Calculated properties

RPBE//r²SCAN+rVV10 predicts that the reaction Al(CH3)2* + F* + Al(CH3)3(g) → Al(CH3)3* + AlF(CH3)2(g) at the added Al atom (originally bonded to 5 F) on alpha-AlF$_3$ (01-12) slab with one surplus AlF$_3$ formula unit on the surface (surface unit cell of 1.92 nm²) (remark: not checked against measurements; a state may be metastable) has a reaction energy for uptake of the ligand of 0.78 eV. ωB97M-V//r²SCAN+rVV10 predicts that the reaction Hf* + Htfac(g) → Hf(tfac)* + H* (on O) (tfac = trifluoroacetylacetonate) at a top Hf atom (originally bonded to 5 O) on bare a-HfO$_2$ (surface unit cell of 1.19 nm²) (remark: not checked against measurements; one patch of a glass that a learned potential made) has a reaction energy for uptake of the ligand of -3.45 eV. ωB97M-V//r²SCAN+rVV10 predicts that the reaction Ga(HCOO)* + F* + HCOOH(g) → Ga(HCOO)2* + HF(g) at a top Ga atom (originally bonded to 5 F) on GaF$_3$(01-12), fivefold site (surface unit cell of 2.01 nm²) (remark: not checked against measurements; a state may be metastable) has a reaction energy for uptake of the ligand of -0.38 eV. ωB97M-V//r²SCAN+rVV10 gives the reaction AlH* + F* + SiH4(g) → AlH2* + SiH3F(g) at a top Al atom (originally bonded to 2 O and 2 F) on amorphous Al$_2$O$_3$ with 7.2×10¹⁴ F atoms/cm² (surface unit cell of 1.11 nm²) (remark: not checked against measurements; a state may be metastable; one patch of a glass that a learned potential made; the surface is metastable, as it has a lower form) a reaction energy for uptake of the ligand of 1.03 eV. r²SCAN+rVV10 predicts that the reaction Hf* + F* + Ga(NMe2)3(g) → Hf(NMe2)* + GaF(NMe2)2(g) at a top Hf atom (originally bonded to 6 F) on glassy HfF$_4$ (surface unit cell of 1.39 nm²) (remark: not checked against measurements; one site of one small amorphous model) has a reaction energy for uptake of the ligand of 0.04 eV. rev-vdW-DF2//r²SCAN+rVV10 gives the reaction Al(acac)2* + F* + Sn(acac)2(g) → Al(acac)3* + SnF(acac)(g) at a top Al atom (originally bonded to 4 F and 2 O) on glassy AlOF (on a reconstructed surface, cell area 1.39 nm²) (remark: not checked against measurements; a state may be metastable; crowded by its periodic images; one site of one small amorphous model) a reaction energy for uptake of the ligand of 1.23 eV. RPBE//r²SCAN+rVV10 predicts that the reaction Zr(acac)* + Hacac(g) → Zr(acac)2* + H* (on O) at a top Zr atom (originally bonded to 6 O) on clean m-ZrO$_2$(-111) (surface unit cell of 1.33 nm²) (remark: not checked against measurements; a state may be metastable; crowded by its periodic images) has a reaction energy for uptake of the ligand of -0.18 eV. ωB97M-V//r²SCAN+rVV10 gives the reaction In(OiPr)2* + iPrOH(g) → In(OiPr)3* + H* (on O) at a top In atom (originally bonded to 5 O) on bare bixbyite In$_2$O$_3$(111) surface (surface unit cell of 1.78 nm²) (remark: not checked against measurements; a state may be metastable) a reaction energy for uptake of the ligand of -0.45 eV. rev-vdW-DF2//r²SCAN+rVV10 predicts that the reaction ZrBr3* + F* + SiBr4(g) → ZrBr4* + SiFBr3(g) at a top Zr atom (originally bonded to 6 F) on β-ZrF$_4$ (100) surface (surface unit cell of 1.54 nm²) (remark: not checked against measurements; a state may be metastable) has a reaction energy for uptake of the ligand of 0.47 eV. ωB97M-V//r²SCAN+rVV10 predicts that the reaction ZnCl2(PMe3)* + PMe3(g) → ZnCl2(PMe3)2* at a top Zn atom (originally bonded to 3 O) on clean w-ZnO(10-10) (surface unit cell of 1.34 nm²) (remark: not checked against measurements; a state may be metastable) has a reaction energy for uptake of the ligand of -1.27 eV. rev-vdW-DF2//r²SCAN+rVV10 predicts that the reaction La(acac)2* + Hacac(g) → La(acac)3* + H* (on O) at a top La atom (originally bonded to 6 O) on bare hexagonal La2O3(0001) (1.20 nm² cell) (remark: not checked against measurements; a state may be metastable; crowded by its periodic images) has a reaction energy for uptake of the ligand of -1.87 eV.